Simulation summary

ZrNiBi (space group Cmcm, #63)
functional: rVV10
average volume per atom: 22.8 Å^3/atom

InGaAs2 (space group R-3m)
functional: HSE06
electronic DOS in a window of about ±0.2 eV centered on the Fermi energy: 0.484 states/eV per atom
⟨vF⟩: 8.128 10⁵ m/s

FeVO4 (space group I-4m2), Cl substituting for O, 1 in 16
functional: PBE0-1/3
remark: doubtful
computed width of the largest electronic gap close to EF: 2.441 eV
computed occupied-unoccupied gap: 2.441 eV
observed: undoped FeVO4 (P-1): optical gap 2.1 eV

Rb3CrH6 (space group Fm-3m), Sr substituting for Rb (12-fold site), 1 in 12
functional: r2SCAN
unit cell dimension a: 8.752 Å
⟨d⟩ from the doped site to its 12 NNs: 2.817 Å
relative change in volume per atom: -2.664 %

Ti6AlAs2 (space group P31m, #157)
functional: rev-vdW-DF2
electronic DOS in a window of about ±0.4 eV centered on the Fermi energy: 0.650 states/eV per atom

SnGe4SSe4 (space group Cm), neutral Se interstitial, 30-atom cell, from the pure elements
functional: SOGGA
remark: doubtful: it includes the strain energy of another functional's geometry
E_form: 1.41 eV

YRh2Pt (space group C2/m, #12), Co-for-Pt substitution (Co_Pt) (site 1 of 2), 1 in 9
functional: HSE06
substitution energy E_sub: 1.31 eV

Ta2AlO6 (space group P42/mnm, #136), (001) face, 17.9 Å film
functional: r2SCAN+SOC
computed VBM–CBM gap: 1.12 eV

La2ScGe2 (space group P4/mbm), neutral La interstitial, 30-atom cell, from the pure elements
functional: r2SCAN+SOC
E_form: 3.43 eV

Zr2Ti6Si7Ge (space group Cm, #8)
functional: r2SCAN
electronic DOS in a window of about ±0.4 eV centered on the Fermi energy: 0.367 states/eV per atom

YAuBi2 (space group P4/nmm, #129)
functional: PET-OMat-S (machine-learned potential)
compression modulus: 61 GPa

CaScSe2 (space group R-3m, #166), (10-10) face, 3.4 Å film
functional: r2SCAN
E_vac − EF: 3.98 eV

Ba4SrSn3O12 (space group Im-3m, #229), neutral O-site vacancy (V_O) (next to 2 Sn), 40-atom cell, from the pure elements
functional: r2SCAN
remark: doubtful: it includes the strain energy of another functional's geometry
E_form: -0.84 eV

Y4Ge2N (space group I4/mmm, #139), (001) face, 7.5 Å film
functional: r2SCAN+rVV10
E_vac − EF: 2.72 eV

Cu3AgBi2O6 (space group P21/c, #14)
functional: PBEsol
electronic DOS in a window of about ±0.4 eV centered on the Fermi energy: 0.426 states/eV per atom
G_Hill: 22.10 GPa
VRH-averaged elastic modulus E: 62.30 GPa
Poisson's ratio νH in the Hill approximation: 0.409
polycrystalline longitudinal sound velocity: 4.171 km/s
polycrystalline transverse sound velocity: 1.633 km/s

WNiAl2 (space group Fm-3m, #225)
functional: PET-OMat-S (machine-learned potential)
compression modulus: 164 GPa

RuO2 (space group Pa-3, #205)
functional: BLYP
electronic DOS in a window of about ±0.4 eV centered on the Fermi energy: 0.553 states/eV per atom

Mn2Ni5Ge (space group Pbam, #55), Co-for-Ni substitution (Co_Ni) (site 3 of 3), 1 in 20
functional: r2SCAN
electronic DOS in a window of about ±0.4 eV centered on the Fermi energy: 0.425 states/eV per atom
spin polarisation in the vicinity of the Fermi level: -12.01 %
total spin magnetic moment of the cell: 41.84 μB
max. atomic spin moment ms: 3.718 μB

Sc3In2AlN6 (space group P2/m, #10), neutral In-site vacancy (V_In), 24-atom cell, from the pure elements
functional: PBEsol
remark: doubtful
E_form: 4.32 eV

Co2PtPd (space group P4/mmm, #123)
functional: PBEsol+DMFT
largest screened d-shell local moment in the paramagnetic phase: 1.799 μB
maximum equal-time d-shell moment: 1.943 μB

Ta4GaAlC2 (space group P-6m2), (11-20) surface, 7.7 Å film
functional: r2SCAN
average nearest-neighbour interatomic distance: 2.276 Å
extent of the slab's atomic coordinates along the surface normal: 6.186 Å
separation of the closest pair of atoms: 2.062 Å

InGaAl2P4 (space group R3m, #160), neutral Ga-site vacancy (V_Ga), 32-atom cell
functional: PBEsol
computed occupied-unoccupied gap: 0.000 eV

dittmarite-type KH2MnPO5, (100) face, 11.3 Å film
functional: r2SCAN
remark: not the ground state
extent of the slab's atomic coordinates along the surface normal: 10.35 Å
separation of the closest pair of atoms: 0.980 Å

Ni6AuAg3Sn2 (space group P3m1)
functional: r2SCAN
compression modulus: 126 GPa